DFT results

| formula | symmetry | theory | remark | result | experimental value |
|---|---|---|---|---|---|
| Ti2Nb3N5 | P-6m2 | PET-MAD-S 1.6 (machine-learned potential) | - | arithmetic mean of the Voigt and Reuss shear moduli 184.5 GPa; VRH-averaged elastic modulus E 441.5 GPa; C11 484.6 GPa; C12 105.7 GPa; C13 91.71 GPa; C33 646.9 GPa | - |
| BiSbTe3 | Cm | SevenNet-0+D3(BJ) (machine-learned potential) | - | arithmetic mean of the Voigt and Reuss shear moduli 12.73 GPa; VRH-averaged elastic modulus E 34.71 GPa | - |
| GaAlAsP | I212121 | r2SCAN+D3(BJ)-ATM | - | arithmetic mean of the Voigt and Reuss shear moduli 50.54 GPa; VRH-averaged elastic modulus E 126.2 GPa; VRH Poisson's ratio 0.249; HV (empirical estimate) 7.632 GPa; polycrystalline longitudinal sound velocity 6.193 km s⁻¹; isotropic aggregate VS 3.582 km s⁻¹ | - |
| β-mercury(II) sulfide | - | Stillinger-Weber (force field) | - | arithmetic mean of the Voigt and Reuss shear moduli 24.21 GPa; VRH-averaged elastic modulus E 64.98 GPa; C11 92.76 GPa; C12 56.49 GPa; C44 29.37 GPa; VRH Poisson's ratio 0.342 | C11 81.3 GPa (β, 300 K), C12 62.2 GPa (cubic), C44 26.4 GPa (β, 300 K) |
| InGa2AlSb4 | Cm | DFT-r2SCAN | - | arithmetic mean of the Voigt and Reuss shear moduli 30.49 GPa; VRH-averaged elastic modulus E 76.45 GPa; highest Gamma-point phonon wavenumber of the calculated cell 311.5 1/cm; VRH Poisson's ratio 0.254; HV (empirical estimate) 4.603 GPa; polycrystalline longitudinal sound velocity 4.208 km s⁻¹ | - |
| Bi3TeSe2 | P3m1 | MACE-MPA-0+D3(BJ) (machine-learned potential) | - | arithmetic mean of the Voigt and Reuss shear moduli 16.73 GPa; VRH-averaged elastic modulus E 43.84 GPa; C11 69.05 GPa; C12 27.05 GPa; C13 29.73 GPa; C33 43.25 GPa | - |
| IrCo5 | Cmmm | MACE-MPA-0 (machine-learned potential) | - | arithmetic mean of the Voigt and Reuss shear moduli 117.9 GPa; VRH-averaged elastic modulus E 298.5 GPa | - |
| Sn2SiGeO8 | Immm | SevenNet-l3i5 (machine-learned potential) | - | arithmetic mean of the Voigt and Reuss shear moduli 110.7 GPa; VRH-averaged elastic modulus E 281.8 GPa; highest Gamma-point phonon wavenumber of the calculated cell 775.0 1/cm; SnSiO4–SnGeO4 mixing energy (Cmmm endmembers as reference) 5.242 meV per atom | - |
| PdAgCuIn | P3m1 | PET-OMat-S (machine-learned potential) | - | arithmetic mean of the Voigt and Reuss shear moduli 23.93 GPa; VRH-averaged elastic modulus E 66.00 GPa; C11 102.1 GPa; C12 72.20 GPa; C13 85.91 GPa; C33 163.5 GPa | - |
| Fe7Co5Pt2 | Cmmm | EAM (force field) | doubtful: it relaxed to a cell whose proportions differ from the given one's by over 8% | arithmetic mean of the Voigt and Reuss shear moduli 74.06 GPa; VRH-averaged elastic modulus E 199.1 GPa; highest Gamma-point phonon wavenumber of the calculated cell 316.9 1/cm | - |
| SnGe2O6 | C2 | SevenNet-0 (machine-learned potential) | - | arithmetic mean of the Voigt and Reuss shear moduli 16.56 GPa; VRH-averaged elastic modulus E 41.77 GPa; highest Gamma-point phonon wavenumber of the calculated cell 837.1 1/cm; VRH Poisson's ratio 0.261; polycrystalline longitudinal sound velocity 3.467 km s⁻¹; isotropic aggregate VS 1.971 km s⁻¹ | - |
| Cd3HgTe4 | P-43m | PBE+D3 | - | arithmetic mean of the Voigt and Reuss shear moduli 12.27 GPa; VRH-averaged elastic modulus E 33.36 GPa; CdTe–HgTe mixing energy (F-43m endmembers as reference) 3.546 meV per atom; VRH Poisson's ratio 0.359; polycrystalline longitudinal sound velocity 3.010 km s⁻¹; isotropic aggregate VS 1.411 km s⁻¹ | - |
| Mn2Fe3Ni7 | Fmmm | SevenNet-0 (machine-learned potential) | - | arithmetic mean of the Voigt and Reuss shear moduli 49.27 GPa; VRH-averaged elastic modulus E 131.8 GPa; VRH Poisson's ratio 0.338 | - |
| Ta4WC5 | I4/m | PET-OMAD-S (machine-learned potential) | - | arithmetic mean of the Voigt and Reuss shear moduli 148.3 GPa; VRH-averaged elastic modulus E 385.1 GPa; C11 603.2 GPa; C12 204.3 GPa; C13 144.5 GPa; C33 666.4 GPa | - |
| ZrTaN2 | P-6m2 | PET-OMAD-S (machine-learned potential) | - | arithmetic mean of the Voigt and Reuss shear moduli 151.9 GPa; VRH-averaged elastic modulus E 383.4 GPa; C11 490.9 GPa; C12 163.6 GPa; C13 160.5 GPa; C33 466.6 GPa | - |
| WGeSi | I4mm | MACE-MPA-0 (machine-learned potential) | - | arithmetic mean of the Voigt and Reuss shear moduli 149.7 GPa; VRH-averaged elastic modulus E 364.1 GPa; C11 388.1 GPa; C12 154.4 GPa; C13 107.1 GPa; C33 409.1 GPa | - |